DFT results

crystal & symmetry & system & method & calculated smallest direct gap [eV] \\
\hline
orthorhombic RuAsP & Pmn2$_1$ & +2% biaxial strain in the (001) plane & optB88-vdW & 0.804 \\
rhombohedral KNaLiP & R3m & - & HSEsol & 0.706 \\
rhombohedral GaAl$_6$N$_3$P$_4$ & R3m & - & DFT-HSE06 & 0.224 \\
trigonal Zn$_2$SSe & P3m1 & at 4 GPa & GLLB-SC & 2.924 \\